Simulation summary

## amorphous In-Ga oxide (In:Ga = 1:5), Ga atom (bonded to 4 O at 1.84 to 1.96 Å), defect-free, quenched sample 6
LAK on r2SCAN geometries results
remark: such values missed their lab check; a learned potential made the glass
NQCC C_Q for Ga-71: -28.6 MHz

## amorphous In-Ga-Zn-O (In:Ga:Zn = 4:2:3), Ga atom (bonded to 4 O; 2.50 Å from the defect) at an O vacancy with one H 2.7 Å away (charge -1; as H on metal; the missing O was bonded to 1 In, 1 Ga and 1 Zn; the metals nearest to the vacant site are Zn at 1.8 Å, In at 1.8 Å, In at 2.8 Å, In at 2.9 Å and Ga at 3.1 Å)
r2SCAN results
remark: such values missed their lab check; a learned potential made the glass; metals trap two of the electrons, and in HSE06 such forms are almost never as stable as charge +1; the sign means little, as η is near 1
NQCC C_Q for Ga-71: 14.8 MHz
asymmetry η_Q of the quadrupole coupling tensor: 0.91

## amorphous In-Ga-Zn oxide (In:Ga:Zn = 1:4:1), Ga atom (bonded to 5 O; 3.64 Å from the defect) at an O vacancy holding one H (charge +1; as H on metal; the missing O was bonded to 2 Ga and 1 Zn; nearest metals Ga at 1.7 Å, Ga at 2.2 Å, Zn at 2.7 Å, Ga at 2.9 Å and Ga at 3.5 Å)
r2SCAN results
remark: such values missed their lab check; a learned potential made the glass
NQCC C_Q for Ga-71: 17.9 MHz
asymmetry η_Q of the quadrupole coupling tensor: 0.80

## amorphous In-Ga-Zn-O (In:Ga:Zn = 2:1:3), Ga atom (bonded to 5 O at 1.87 to 2.06 Å), sample 6, generated by quenching, no defect introduced
r2SCAN with semicore states results
remark: such values missed their lab check; a learned potential made the glass
NQCC C_Q for Ga-71: -13.6 MHz

## a-GaZnO (Ga:Zn = 5:1), Ga atom (bonded to 4 O and 1 H; to 4 O without the defect; 1.74 Å from the defect) at an O vacancy with two H 2.7 and 4.2 Å away (charge +2; as one H on metal and a hydroxyl; the missing O was bonded to 3 Ga; the metals nearest to the vacant site are Ga at 2.0 Å, Ga at 2.1 Å, Ga at 2.4 Å, Ga at 2.8 Å and Ga at 3.4 Å)
r2SCAN results
remark: such values missed their lab check; a learned potential made the glass; the sign means little, as η is near 1
NQCC C_Q for Ga-71: -17.6 MHz
asymmetry η_Q of the quadrupole coupling tensor: 0.90

## a-GaZnO (Ga:Zn = 2:1), Ga atom (bonded to 5 O; 3.19 Å from the defect) at interstitial H (charge -1; as H on metal; nearest metals Zn at 1.6 Å, Ga at 1.8 Å, Ga at 2.9 Å, Zn at 3.1 Å and Zn at 3.2 Å)
r2SCAN results
remark: such values missed their lab check; a learned potential made the glass; usually not the lowest form at this charge
NQCC C_Q for Ga-71: -15.0 MHz
asymmetry η_Q of the quadrupole coupling tensor: 0.56

## am-Ga2O3, Ga atom (with a share of the trapped electrons; neighbours O at 1.87, 1.96 and 1.98 Å; nearest metal Ga at 2.68 Å; 1.61 Å from the defect) at an O vacancy (charge 0; the missing O was bonded to 3 Ga; nearest metals Ga at 1.6 Å, Ga at 1.8 Å, Ga at 2.1 Å, Ga at 3.1 Å and Ga at 3.3 Å)
LAK on r2SCAN geometries results
remark: such values missed their lab check; a learned potential made the glass
NQCC C_Q for Ga-71: -21.7 MHz
asymmetry η_Q of the quadrupole coupling tensor: 0.56

## amorphous In-Ga-Zn oxide (In:Ga:Zn = 3:2:1), Ga atom (neighbours O at 1.83, 1.89, 1.95 and 2.08 Å; H at 1.79 Å; nearest metal In at 3.06 Å; 1.79 Å from the defect) at an O vacancy holding one H (charge +1; as H on metal; the missing O was bonded to 1 In, 1 Ga and 1 Zn; nearest metals Ga at 1.8 Å, In at 2.1 Å, Zn at 2.3 Å, Ga at 3.1 Å and In at 3.7 Å)
r2SCAN results
remark: such values missed their lab check; a learned potential made the glass
NQCC C_Q for Ga-71: -9.1 MHz
asymmetry η_Q of the quadrupole coupling tensor: 0.88

## amorphous In-Ga-Zn-O (In:Ga:Zn = 2:1:1), Ga atom (with a share of the trapped electrons; neighbours O at 1.87, 1.95 and 1.96 Å; nearest metal In at 2.66 Å; 1.62 Å from the defect) at an O vacancy with one H 2.3 Å away (charge -1; as H on metal; the missing O was bonded to 1 In, 1 Ga and 1 Zn; the metals nearest to the vacant site are Ga at 1.6 Å, In at 1.8 Å, Zn at 2.6 Å, Zn at 2.9 Å and Ga at 3.4 Å)
r2SCAN results
remark: such values missed their lab check; a learned potential made the glass; metals trap two of the electrons, and in HSE06 such forms are almost never as stable as charge +1
NQCC C_Q for Ga-71: -24.5 MHz
asymmetry η_Q of the quadrupole coupling tensor: 0.75

## a-InGaO (In:Ga = 1:1), Ga atom (bonded to 4 O; 3.83 Å from the defect) at an O vacancy holding one H (charge +1; as H on metal; the missing O was bonded to 1 In and 2 Ga; nearest metals Ga at 1.9 Å, In at 2.3 Å, Ga at 2.8 Å, In at 3.5 Å and In at 3.6 Å)
HSE06 on r2SCAN geometries results
remark: such values missed their lab check; a learned potential made the glass
NQCC C_Q for Ga-71: 23.2 MHz

## amorphous In-Ga-Zn-O (In:Ga:Zn = 1:3:2), Ga atom (bonded to 4 O at 1.80 to 1.89 Å), sample 8, generated by quenching, no defect introduced
r2SCAN with semicore states results
remark: such values missed their lab check; a learned potential made the glass
NQCC C_Q for Ga-71: -17.8 MHz

## a-InGaO (In:Ga = 1:2), Ga atom (bonded to 5 O; 3.86 Å from the defect) at an O vacancy (charge 0; the missing O was bonded to 3 Ga; nearest metals Ga at 1.5 Å, In at 2.2 Å, Ga at 2.8 Å, Ga at 2.9 Å and Ga at 3.4 Å)
HSE06 on r2SCAN geometries results
remark: such values missed their lab check; a learned potential made the glass
NQCC C_Q for Ga-71: 13.2 MHz

## amorphous InGaZnO4, Ga atom (bonded to 5 O; 3.96 Å from the defect) at an O vacancy with one H 4.0 Å away (charge -1; as H on metal; the missing O was bonded to 1 In, 1 Ga and 1 Zn; the metals nearest to the vacant site are Ga at 1.4 Å, In at 1.7 Å, Zn at 2.2 Å, Zn at 3.3 Å and In at 3.5 Å)
LAK on r2SCAN geometries results
remark: such values missed their lab check; a learned potential made the glass; metals trap two of the electrons, and in HSE06 such forms are almost never as stable as charge +1
NQCC C_Q for Ga-71: -9.9 MHz

## a-GaZnO (Ga:Zn = 1:1), Ga atom (bonded to 4 O at 1.81 to 1.89 Å) (the higher in coupling of 2 such), sample 6, generated by quenching, no defect introduced
r2SCAN with semicore states results
remark: such values missed their lab check; a learned potential made the glass
NQCC C_Q for Ga-71: -17.5 MHz

## a-InGaO (In:Ga = 2:1), Ga atom (bonded to 4 O; 3.19 Å from the defect) at interstitial H (charge -1; as H on metal; nearest metals In at 1.8 Å, In at 2.0 Å, In at 2.1 Å, Ga at 3.2 Å and In at 3.5 Å)
r2SCAN results
remark: such values missed their lab check; a learned potential made the glass; usually not the lowest form at this charge
NQCC C_Q for Ga-71: 7.4 MHz
asymmetry η_Q of the quadrupole coupling tensor: 0.58

## a-GaZnO (Ga:Zn = 1:2), Ga atom (neighbours O at 1.82, 1.85 and 1.89 Å; H at 1.55 Å; nearest metal Zn at 2.97 Å; 1.55 Å from the defect) at an O vacancy holding two H (charge 0; as two H on metals; the missing O was bonded to 2 Ga and 1 Zn; nearest metals Zn at 1.7 Å, Ga at 2.3 Å, Ga at 2.3 Å, Zn at 3.4 Å and Ga at 3.4 Å)
r2SCAN results
remark: such values missed their lab check; a learned potential made the glass
NQCC C_Q for Ga-71: -18.4 MHz
asymmetry η_Q of the quadrupole coupling tensor: 0.66

## amorphous In-Ga-Zn-O (In:Ga:Zn = 2:3:1), Ga atom (bonded to 4 O; to 5 O without the defect; 2.49 Å from the defect) at interstitial H (charge +1; as a hydroxyl; nearest metals Ga at 2.3 Å, Ga at 2.5 Å, Ga at 2.5 Å, Ga at 2.9 Å and Zn at 3.0 Å)
HSE06 on r2SCAN geometries results
remark: such values missed their lab check; a learned potential made the glass; includes a lasting rearrangement of the glass
NQCC C_Q for Ga-71: 14.1 MHz

## amorphous In-Ga-Zn-O (In:Ga:Zn = 3:1:2), Ga atom (neighbours O at 1.82, 1.89, 2.00 and 2.20 Å; H at 1.64 Å; nearest metal In at 3.00 Å; 1.64 Å from the defect) at an O vacancy with one H 2.0 Å away (charge -1; as H on metal; the missing O was bonded to 3 In; the metals nearest to the vacant site are In at 1.7 Å, In at 1.7 Å, In at 2.2 Å, Ga at 3.6 Å and Ga at 3.6 Å)
HSE06 on r2SCAN geometries results
remark: such values missed their lab check; a learned potential made the glass; metals trap two of the electrons, and in HSE06 such forms are almost never as stable as charge +1
NQCC C_Q for Ga-71: 27.8 MHz
asymmetry η_Q of the quadrupole coupling tensor: 0.50

## amorphous In-Ga-Zn-O (In:Ga:Zn = 1:3:6), Ga atom (bonded to 4 O; 3.43 Å from the defect) at two interstitial H from a split H2 (charge 0; as one H on metal and a hydroxyl; the metals nearest to either H are Zn at 1.7 Å, Zn at 1.8 Å, Ga at 2.3 Å, Zn at 2.5 Å and In at 2.7 Å)
r2SCAN results
remark: such values missed their lab check; a learned potential made the glass; the sign means little, as η is near 1
NQCC C_Q for Ga-71: -12.6 MHz
asymmetry η_Q of the quadrupole coupling tensor: 0.96

## amorphous In-Ga-Zn oxide (In:Ga:Zn = 5:1:3), Ga atom (neighbours O at 1.84, 1.89, 1.93 and 2.20 Å; H at 1.63 Å; nearest metal Zn at 2.89 Å; 1.63 Å from the defect) at an O vacancy holding two H (charge 0; as two H on metals; the missing O was bonded to 2 In, 1 Ga and 1 Zn; nearest metals Zn at 2.1 Å, Ga at 2.1 Å, In at 2.2 Å, In at 2.3 Å and In at 3.4 Å)
r2SCAN results
remark: such values missed their lab check; a learned potential made the glass
NQCC C_Q for Ga-71: 11.1 MHz
asymmetry η_Q of the quadrupole coupling tensor: 0.42

## amorphous Ga-Zn oxide (Ga:Zn = 1:5), Ga atom (bonded to 4 O at 1.79 to 1.90 Å), defect-free, quenched sample 4
LAK on r2SCAN geometries results
remark: such values missed their lab check; a learned potential made the glass
NQCC C_Q for Ga-71: -19.5 MHz